Computed values

Q: What does r2SCAN give for Cr2GeMnS6 [R3] (R3 order with 38% unlike pairs)?
A: The density of states within about 0.4 eV of the Fermi level is 0.291 states/eV per atom, the spin polarisation near the Fermi level is 47.91 %, the largest spin moment on one atom is 4.259 μB and the energy relative to the R3 order with 100% unlike pairs is 1.360 meV/atom.

Q: What does PBEsol give for ZrAuPb [Pnma]?
A: The density of states within about 0.4 eV of the Fermi level is 0.520 states/eV per atom.

Q: What does mBEEF give for CrHg3 [I4/mmm] (remark: not the ground state)?
A: The density of states within about 0.4 eV of the Fermi level is 0.410 states/eV per atom and the largest spin moment on one atom is 4.196 μB.

Task: estimate the r2SCAN+rVV10 result for HfMoN6Zr4 [Pm].
Answer: density of states within about 0.4 eV of the Fermi level 0.313 states/eV per atom

Q: What does r2SCAN give for AlC3Cr2Hf2 [P63/mmc]?
A: The density of states within about 0.4 eV of the Fermi level is 0.297 states/eV per atom, the spin polarisation near the Fermi level is 32.78 % and the largest spin moment on one atom is 2.242 μB.

Q: What does HSEsol give for Mg2Ni10As3P [C2]?
A: The density of states within about 0.4 eV of the Fermi level is 0.371 states/eV per atom.

Q: What does LDA give for MnPd [P4/mmm] (+1.5% uniaxial strain along [001], other dimensions held)?
A: The density of states within about 0.4 eV of the Fermi level is 0.584 states/eV per atom and the largest spin moment on one atom is 3.710 μB.
Experimentally, unstrained MnPd (CuAuI type, P4/mmm) has an ordered moment of 4.4 μB (for Mn, 298 K, neutron diffraction).

Q: What does LDA give for In3S2SeTe [P-1] (P-1 order with 60% unlike pairs)?
A: The density of states within about 0.4 eV of the Fermi level is 0.224 states/eV per atom.

Q: What does LDA give for C6Mo2Si3Ta [P3m1]?
A: The density of states within about 0.4 eV of the Fermi level is 0.333 states/eV per atom.

Q: What does PBEsol give for BNi4Y [P6/mmm] (at 7.5 GPa)?
A: The density of states within about 0.4 eV of the Fermi level is 0.550 states/eV per atom.

Q: What does LDA give for Hf2Si4Ta3 [P21/c]?
A: The density of states within about 0.4 eV of the Fermi level is 0.349 states/eV per atom.

Task: estimate the r2SCAN result for PdAgCuSe4 [Imma].
Answer: density of states within about 0.4 eV of the Fermi level 0.526 states/eV per atom

Task: estimate the r2SCAN-L result for Ge4Ni6Pt [P3m1].
Answer: density of states within about 0.4 eV of the Fermi level 0.578 states/eV per atom

Q: What does optPBE-vdW give for CuMoSe4 [P-1] (P-1 order with 0% unlike pairs)?
A: The density of states within about 0.4 eV of the Fermi level is 0.536 states/eV per atom.

Task: estimate the LDA result for FeSbSc [P63mc] (no spin).
Answer: density of states within about 0.4 eV of the Fermi level 1.068 states/eV per atom

Task: estimate the SOGGA result for AgAuW16 [C2/m].
Answer: density of states within about 0.4 eV of the Fermi level 0.709 states/eV per atom

Q: What does HSE06 give for Ge6HfNi6 [P6/mmm] (+0.75% biaxial strain in the (0001) plane)?
A: The density of states within about 0.4 eV of the Fermi level is 0.388 states/eV per atom, the energy relative to the unstrained cell is 1.306 meV/atom and the mean in-plane stress, positive in tension is 2.297 GPa.

Q: What does r2SCAN+D3(BJ) give for S8Sn2TaW [P3m1]?
A: The density of states within about 0.4 eV of the Fermi level is 0.208 states/eV per atom.

Q: What does r2SCAN give for Co2Cu6Ni3Pt5 [P1] (P1 order with 47% unlike pairs)?
A: The density of states within about 0.4 eV of the Fermi level is 0.756 states/eV per atom, the spin polarisation near the Fermi level is -45.74 %, the largest spin moment on one atom is 2.095 μB and the energy relative to the P1 order with 59% unlike pairs is 31.53 meV/atom.

Task: estimate the MGGAC result for As6Bi2Sn3 [R3m].
Answer: density of states within about 0.4 eV of the Fermi level 0.230 states/eV per atom

Task: estimate the PBEsol result for Pd3V [Fmmm] (-1% biaxial strain in the (001) plane).
Answer: density of states within about 0.4 eV of the Fermi level 0.825 states/eV per atom, largest spin moment on one atom 0.822 μB, energy relative to the unstrained cell 2.356 meV/atom and mean in-plane stress, positive in tension -2.707 GPa

Q: What does mBEEF give for Hf2N4NbV [Cm]?
A: The density of states within about 0.4 eV of the Fermi level is 0.248 states/eV per atom.

Task: estimate the SCAN+rVV10 result for VRe3Te8 [R-3m].
Answer: density of states within about 0.4 eV of the Fermi level 0.667 states/eV per atom

Task: estimate the PBEsol result for F6HgKLiRb [P4/nmm].
Answer: density of states within about 0.4 eV of the Fermi level 0.451 states/eV per atom and energy relative to the F-43m order -1.117 meV/atom

Q: What does HSE06 give for anticotunnite magnesium silicide (+1.6% uniaxial strain along [001])?
A: The density of states within about 0.4 eV of the Fermi level is 0.138 states/eV per atom.

Q: What does r2SCAN give for ordered Ba1.5Ca0.5IrO4 [P-3m1] (on the lattice of Ba3CaCo2O8)?
A: The density of states within about 0.4 eV of the Fermi level is 0.328 states/eV per atom.

Q: What does WC give for BaCrS2O8 [R-3]?
A: The density of states within about 0.4 eV of the Fermi level is 0.232 states/eV per atom, the spin polarisation near the Fermi level is 100 % and the largest spin moment on one atom is 3.688 μB.

Task: estimate the HSE06 result for RuSiZr [Pnma].
Answer: density of states within about 0.4 eV of the Fermi level 0.252 states/eV per atom

Task: estimate the AM05 result for C4Mo2NbSi [P3m1] (P3m1 order with 30% unlike pairs).
Answer: density of states within about 0.4 eV of the Fermi level 0.538 states/eV per atom

Q: What does HSE03 give for HfFePd6 [P4/mmm] (on the lattice of HfTiPd6) (remark: doubtful: the average over energy may be far from the value at the Fermi level itself, and can even change the other way)?
A: The density of states within about 0.4 eV of the Fermi level is 0.289 states/eV per atom.

Q: What does SOGGA give for C3TaTi3 [Cmcm]?
A: The density of states within about 0.4 eV of the Fermi level is 0.354 states/eV per atom.

Task: estimate the HSE06 result for Ag4Pt4ScY3 [Cm] (+3.6% uniaxial strain along [100], other dimensions held).
Answer: density of states within about 0.4 eV of the Fermi level 0.402 states/eV per atom, energy relative to the unstrained cell 11.53 meV/atom and uniaxial stress, positive in tension 5.007 GPa